According to r²SCAN+rVV10, CuFeBr4 (space group P-42c) has a density ρ of 4.30 g/cm3, a formation energy ΔEcp relative to the most competing phases of -32 meV per atom and a cohesive energy (E_coh) of 3.09 eV per atom.

According to r²SCAN+rVV10, Hg2 I1 Te1 (space group C2/c) has a ΔHf of -0.20 eV per atom.

At the r²SCAN level, As2 Li1 Na1 Sr2 (space group Ibam) shows a calculated smallest valence-to-conduction band separation at the same k-point of 1.46 eV.

According to r²SCAN, Co1 Cr1 F6 K1 (space group I-4m2) has a site magnetic moment (max.) of 2.59 μ_B, a saturation magnetic polarisation Js of 0.57 T and a magnetic energy difference ΔE = E_other − EFM (lowest-energy other order) of 10 meV per magnetic atom.